Computed values

slab model of the orthorhombic Pbcn HfO2 (100) surface (free-standing, 8 cation layers), hkl relative to a 4.9 Å × 5.7 Å × 5.2 Å cell, unpassivated / r2SCAN+rVV10 (remark: not checked against measurements) / mean bond length of O bound to 2 cations (at the surface): 1.96 Å / mean Bader charge of O bound to 2 cations (at the surface): -1.22 e / mean bond length of O bound to 3 cations (at the surface): 2.07 Å / mean Bader charge of O bound to 3 cations (at the surface): -1.30 e